Task: estimate the ωB97X-D3(BJ) result for the gas-phase reaction MoCp2 + cyclo[NHSiH2NHSiH2] → MoH(cyclo[NSiH2NHSiH2])Cp2 (second reactant: a molecular model of a silazane ring of two Si; surface modeled: silicon nitride) (remark: a structure keeps a stray imaginary mode).
Answer: H–N bond length (reacting bond, second reactant) 1.00 angstrom and Mayer bond order (MBO) of the reactive H–N bond in the second reactant 0.96